Task: estimate the RPBE result for an isolated Ru adatom on Cu(111) covered with 0.25 ML of I (remark: not checked against measurements; the adatom is metastable, as it's lower once it enters or rearranges the surface; functionals disagree on its spin; the added element's arrangement is assumed).
Answer: hopping diffusion barrier in the easiest direction 0.101 eV

Task: estimate the detailed balance with unit sticking on optB88-vdW//rev-vdW-DF2 result for MoO2F adsorbed on Mo(111) (remark: the same calculation in rev-vdW-DF2 missed its lab check on binding energies).
Answer: log10 of the desorption rate constant in s⁻¹ (200 °C) -50.0, log10 of the desorption rate constant in s⁻¹ (300 °C) -37.9 and log10 of the desorption rate constant in s⁻¹ (400 °C) -29.5

Q: What does r2SCAN give for a silicon dangling bond back-bonded to one silicon and two germanium atoms near the interface of HfO2/SiO2 on Si0.75Ge0.25(001) biaxially strained to match silicon (0.6 Å into the Si0.75Ge0.25 from interface 4, the lower (001) face of Si0.75Ge0.25 against SiO2, total charge 0, reaction: Si-F + H2O → Si-OH + HF) (remark: one path at one site in one model; not checked against measurements)?
A: The energy of the initial state relative to the neutral passivated site alone and H2O in the gas is 0.23 eV, the energy of the transition state relative to the neutral passivated site alone and H2O in the gas is 1.83 eV and the energy of the final state relative to the neutral passivated site alone and H2O in the gas is 0.50 eV.

Q: What does DD-r²SCAN give for a defect pair of a fluorine dopant on an oxygen site and a titanium dopant on a hafnium site in m-HfO2 (charge-state-specific ground-state geometry) (remark: the supercell may bias an open shell's anisotropy; not checked against measurements)?
A: The lowest principal value of the elastic dipole (positive if it expands the crystal) (charge 0) is -6.1 eV, the middle principal value of the elastic dipole (positive if it expands the crystal) (charge 0) is -2.4 eV and the highest principal value of the elastic dipole (positive if it expands the crystal) (charge 0) is 0.0 eV.

Q: What does HSE06 on r²SCAN geometries give for an O atom (bonded to 3 Ga; 3.60 Å from the defect) at interstitial H (charge +1; as a hydroxyl; nearest metals Ga at 2.5 Å, Ga at 2.7 Å, Ga at 2.8 Å, Ga at 2.8 Å and Ga at 2.8 Å) in amorphous Ga2O3 (a-Ga2O3) (remark: such values missed their lab check; a learned potential made the glass)?
A: The quadrupole coupling C_Q of ¹⁷O is 6.28 MHz.

Q: What does scalar-relativistic r²SCAN give for an isolated pair of neutral Ni and Zn atoms (lowest electronic state found)?
A: The energy of the next electron configuration found above the lowest (0.8 Å apart) is 0.01 eV, the energy of the next electron configuration found above the lowest (0.9 Å apart) is 0.33 eV, the energy of the next electron configuration found above the lowest (1 Å apart) is 0.14 eV, the energy of the next electron configuration found above the lowest (1.1 Å apart) is 0.19 eV, the energy of the next electron configuration found above the lowest (1.2 Å apart) is 0.20 eV and the energy of the next electron configuration found above the lowest (1.3 Å apart) is 0.34 eV.

Task: estimate the r2SCAN result for NiAl (Pm-3m) (under [100] uniaxial tensile stress).
Answer: distance between the Ni-Ni neighbours that the load stretches most (at 12.5% tensile strain) 3.218 Å, distance between the Ni-Ni neighbours that the load stretches most (at 15% tensile strain) 3.290 Å, distance between the Ni-Ni neighbours that the load stretches most (at 17.5% tensile strain) 3.361 Å, distance between the Ni-Ni neighbours that the load stretches most (at 20% tensile strain) 3.433 Å, distance between the Ni-Ni neighbours that the load stretches most (at 22.5% tensile strain) 3.504 Å and distance between the Ni-Ni neighbours that the load stretches most (at 25% tensile strain) 3.576 Å

Q: What does PBEsol give for CsHg (P-1) (r2SCAN-optimized geometry with lattice parameters a < b < c)?
A: The mean Fermi velocity is 3.42 ×10⁵ m/s.

Task: estimate the r²SCAN with spin–orbit coupling result for TaOsTe4 (Pmn2_1) (r2SCAN-optimized geometry with lattice parameters a < b < c) (remark: without dispersion, so weakly bound layers or chains may lie too far apart).
Answer: mean Fermi velocity 2.86 ×10⁵ m/s

Q: What does r²SCAN+rVV10//rev-vdW-DF2 give for the elementary step CH2NH2* → CH2NH* + H* on Si-terminated MoSi2(10-11) (hexagonal phase) (remark: not checked against measurements; the surface itself rearranges)?
A: The reaction energy (each species adsorbed separately) is -0.46 eV.

Task: estimate the a collision-limit estimate on PBE0-D3(BJ) result for the gas-phase reaction BiMe2(CF3) → BiMe2 + CF3 (remark: not checked against measurements).
Answer: log10 of an upper bound on the high-pressure rate constant in s⁻¹ (200 °C) -4.6, log10 of an upper bound on the high-pressure rate constant in s⁻¹ (300 °C) -0.6 and log10 of an upper bound on the high-pressure rate constant in s⁻¹ (400 °C) 2.3

Task: estimate the optB88-vdW//rev-vdW-DF2 result for TiF3 adsorbed on the N/Ti-terminated TiN(100) surface (remark: the same calculation in rev-vdW-DF2 missed its lab check).
Answer: adsorption energy (negative if bound) -2.79 eV and formation energy (against Ti(s), HF(g) and H2(g)) -6.25 eV

Task: estimate the ωB97M-V//ωB97X-D3(BJ) result for dissociative electron capture by VBr yielding V⁻ + Br in the gas phase (remark: not checked against measurements; includes a large, rough spin-orbit shift).
Answer: thermochemical threshold energy at 0 K 3.14 eV

Task: estimate the LAK on r²SCAN geometries result for a Zn atom (with a share of the trapped electrons; neighbours O at 1.93, 1.97 and 2.10 Å; nearest metal Zn at 2.44 Å; 2.42 Å from the defect) at interstitial H (charge -1; as a hydroxyl; nearest metals Ga at 2.4 Å, Zn at 2.4 Å, Zn at 2.7 Å, Zn at 3.1 Å and Zn at 3.2 Å) in a-Ga-Zn-O (cation ratio Ga:Zn = 1:1) (remark: such values missed their lab check; a learned potential made the glass; metals trap two of the electrons, and in HSE06 such forms are almost never as stable as charge +1; includes a lasting rearrangement of the glass).
Answer: quadrupole coupling C_Q of ⁶⁷Zn 14.3 MHz and field-gradient asymmetry η 0.34

Task: estimate the a mean-field microkinetic model on optB88-vdW//rev-vdW-DF2 (worse than guessing on published processes) result for RhSi thermal ALD with sequential [RhCl(CO)2]2 and SiH3Cl pulses on Si-terminated RhSi(011) (MnP-type cell with b < a < c) (doses: 10 Pa for 2 s then 100 Pa for 10 s, with 5 s purges) (remark: this model missed its lab check; growth from the precursor alone may be false; the model has no sink for the precursor's carbon, so any that stays limits growth; some by-products' volatility is assumed; saturation is unsure, as dense layers rebuild the surface; a dose's limit may be the assumed depth at some temperatures).
Answer: lowest temperature of the ALD window (scanned from 50 to 400 °C) 125 °C

Task: estimate the LAK on r²SCAN geometries result for an O atom (bonded to 1 In, 1 Ga and 1 Zn; 3.31 Å from the defect) at interstitial H (charge -1; as a hydroxyl; nearest metals Ga at 2.4 Å, Zn at 2.4 Å, Ga at 2.6 Å, In at 2.8 Å and Zn at 2.9 Å) in amorphous 2:2:1 indium-gallium-zinc oxide (remark: such values missed their lab check; a learned potential made the glass; it may ionize in a larger cell; metals trap two of the electrons, and in HSE06 such forms are almost never as stable as charge +1).
Answer: quadrupole coupling C_Q of ¹⁷O 4.08 MHz